Calculated properties

crystal, symmetry, theory, result
hafnium titanium oxide Hf2TiO6, C2/c, r²SCAN, calculated electronic band gap 3.5 eV
Ruddlesden–Popper Sr4Ti3O10, -, r²SCAN, E_f -3.4 eV/atom